First-principles data

formula; symmetry; system; method; remark; result
Sn2S3Se; P3m1; +2% biaxial strain in the (0001) plane; PBE+D3(BJ); -; V/N 23.9 Å³ per atom
TaWMo; #107; -; GGA-PBEsol; -; "mean density of states in a window of roughly ±0.2 eV centred on EF 0.372 states/eV per atom; avg. Fermi velocity vF 8.372 10⁵ m/s; direction-averaged Drude plasma frequency 6.993 eV; basal-plane Drude plasma energy ħω_p 7.212 eV; bare c-axis plasma frequency ωp,c 6.531 eV; orientation-averaged ρλ product 9.367 10⁻¹⁶ Ω m²"
Ti3Ru5RhAl3; P4mm; +1.5% uniaxial strain along [100]; GGA-PBE; -; V/N 14.2 Å³ per atom
ZnSnS2; #99; -; SCAN; doubtful: it includes the strain energy of another functional's geometry; ΔHf -0.34 eV atom⁻¹
CsLaS2; #166; +1% biaxial strain in the (0001) plane; GGA-PBEsol; -; minimum optical phonon frequency ω_min at the Γ point (imaginary modes negative) 54.79 cm⁻¹
ordered WS0.75Se1.25; #8; +3% uniaxial strain along [010]; LDA; -; computed minimum vertical band gap 1.284 eV
NiCuAl2; #10; -0.5% biaxial strain in the (001) plane; WC; -; "mean density of states in a window of roughly ±0.2 eV centred on EF 0.357 states/eV per atom; avg. Fermi velocity vF 6.755 10⁵ m/s"
CuPt-ordered InGaAs2; R3m; -; GGA-PBEsol; without LO-TO splitting; ω_max(Γ) 246 cm⁻¹
GeSc2SeTe3; #44; -; GGA-PBE; -; minimum optical phonon frequency ω_min at the Γ point (imaginary modes negative) -45.45 cm⁻¹
ordered Mg0.5Zn0.5SnO2; #99; -; r2SCAN+D3(BJ); -; ΔHf -1.70 eV atom⁻¹
ScLuAl2O6; #146; -; MACE-MPA-0 (machine-learned potential); -; bulk modulus K 188 GPa
Mo4SSe7; Cm; +1.6% biaxial strain in the (100) plane; LDA; -; harmonic mean of the directional hole effective masses 0.759 m_0